Computed values

Crystal & System & Functional & Remark & Relative enthalpy ΔH at 298 K (isolated reactants taken as zero) [kJ mol⁻¹] \\
\hline
prereaction complex for gas-phase formation of Ta(CH$_3$)$_2$Cl$_2$I and CH$_4$ from Ta(CH$_3$)$_3$Cl$_2$ and HI by protonolysis & singlet & PBE0-D3(BJ)//ωB97X-D3(BJ) & not checked against measurements & -9.9 \\
reactant complex of the gas-phase protolysis SiF(CH3)2(N(CH3)2) + HF → SiF2(CH3)(N(CH3)2) + CH4 & singlet & PW6B95-D3(BJ)//ωB97X-D3(BJ) & not checked against measurements & -38.4 \\
reactant complex of the gas-phase reaction Hf(MeCp)2(CH3)2 + Si(OH)2(OSiH3)2 → Hf(OSi(OH)(OSiH3)2)(MeCp)2(CH3) + CH4 & singlet; second reactant: a molecular model of a geminal silanol; surface modeled: silica & PBE0-D3(BJ)//ωB97X-D3(BJ) & not checked against measurements & -32.5 \\
the reactant complex of the gas-phase abstraction Ru(cod)(CO)3 + Cl → Ru(cyclo[CH2CH2CHCHCH2CHCHCH])(CO)3 + HCl & doublet; cod: 1,5-cyclooctadiene & r²SCAN-D4//ωB97X-D3(BJ) & not checked against measurements & -167.9 \\
reactant complex of the gas-phase protolysis Ru(Me-amd)2(CO)2 + CH3CH(CH3)OH → Ru(CH3CH(CH3)O)(Me-amd)(CO)2 + HMe-amd & singlet; HMe-amd: N,N'-dimethylacetamidine, Me-amd: N,N'-dimethylacetamidinate & ωB97M-V//ωB97X-D3(BJ) & not checked against measurements & -32.6 \\
the product complex of the gas-phase protolysis InCl2F + HCl → InCl3 + HF & singlet & ωB97M-V//ωB97X-D3(BJ) & not checked against measurements & -94.5 \\
reactant adduct in the vapor-phase protolysis step RuCl2(CO)3 + HI → RuClI(CO)3 + HCl & multiplicity: singlet & PBE0-D3(BJ)//ωB97X-D3(BJ) & not checked against measurements & -61.5 \\
post-reaction complex for the gas-phase ligand metathesis Mo(CH$_3$)$_2$Cl$_2$ + Al(CH$_3$)$_3$ → Mo(CH$_3$)$_3$Cl + Al(CH$_3$)$_2$Cl & triplet & PBE0-D3(BJ)//ωB97X-D3(BJ) & not checked against measurements & -103.4 \\